Compound; Theory; Remark; Result
one niobium atom on free-standing monolayer 1H-WSe2 with one tungsten vacancy; RPBE on r2SCAN+rVV10 geometries; "not checked against measurements; a trap on the path costs more to leave; from below, a trap on the path costs more to leave; leaving the opening costs more"; "barrier to pass through the sheet from where it lands (from above) 0.01 eV; barrier to pass through the sheet from where it lands (from below) 0.01 eV"
isolated Bi atom on free-standing monolayer 1H-MoS2 with one ring bounded by three vacant S columns; RPBE on r2SCAN+rVV10 geometries; "not checked against measurements; leaving the opening costs more"; barrier to pass through the sheet from where it lands 3.01 eV
one Al atom on free-standing pristine graphene, at 6% biaxial tension; HSE06+rVV10 on r2SCAN+rVV10 geometries; not checked against measurements; barrier to pass through the sheet from where it lands 5.63 eV
one yttrium atom on an unsupported 1H-MoSe2 monolayer with a pair of selenium vacancies stacked directly above one another in the two faces; r2SCAN+rVV10; "not checked against measurements; leaving the opening costs more"; barrier to pass through the sheet from where it lands 2.58 eV
one Ru atom on free-standing monolayer 1H-MoS2 with two S vacancies, one in each face and as close as they can be, at 2% biaxial tension; HSE06+rVV10 on r2SCAN+rVV10 geometries; "not checked against measurements; assumes that the spin changes freely; leaving the opening costs more"; barrier to pass through the sheet from where it lands 1.38 eV
Mn/1T-SnS2 monolayer with one upper-face S monovacancy (one Mn atom, no substrate); RPBE on r2SCAN+rVV10 geometries; "not checked against measurements; a trap on the path costs more to leave; from below, a trap on the path costs more to leave; assumes that the spin changes freely"; barrier to pass through the sheet from where it lands (from below) 0.59 eV
one Ir atom on free-standing monolayer h-BN with a four-atom hole (one N and its three neighbours) whose 6 rim atoms are replaced by O; HSE06+rVV10 on r2SCAN+rVV10 geometries; "not checked against measurements; assumes that the spin changes freely"; barrier to pass through the sheet from where it lands 0.89 eV
single Sb atom on freestanding pristine monolayer HfS2 in the 1T phase; r2SCAN+rVV10; "not checked against measurements; may not be converged"; barrier to pass through the sheet from where it lands 3.79 eV